Sn3SeS5 in P3m1, +1.5% biaxial strain in the (0001) plane, other dimensions held
functional: LDA (VWN)
theoretical band gap: 0.83 eV

InSn₂Au₃ in P6̄m2
functional: PET-OMat-S (machine-learned potential)
volume: 23.8 Å³ per atom

HgAg₂Cl₂Br₂ in C2
functional: DFT (PBEsol)
remark: without LO-TO splitting
highest zone-center phonon: 222 cm⁻¹

SnInAg in I4mm
functional: DFT-LDA
volume: 21.7 Å³ per atom